Calculated properties

Within HSE06 ΔSCF on r²SCAN+rVV10 geometries, a Cl atom (in Cl2H2O2V; bonded to V) of the adsorbed product of the step O-VOCl2* + H2O → O-VCl2(OH)2* (earlier: VOCl3 binds at O-H and loses Cl as HCl) on α-cristobalite SiO2(101) slab with single (Q3) silanols at a coverage of 4.9 nm⁻² (at a coverage of 0.61/nm²) (remark: its lab check passed, but had no case like this; the product may have lower forms) is found to have a Cl 2p3/2 binding energy (referenced to the vacuum level of the adsorbate-free surface, calibrated to one measured line) of 205.32 eV.